orthorhombic InS (space group Pnnm)
functional: WC
theoretical band gap E_g: 0.79 eV
expt.: band gap 2.07 eV (β, orthorhombic, indirect)

monoclinic GeBi2S2Te2 (space group Cm, no. 8)
functional: HSE06
theoretical band gap E_g: 0.49 eV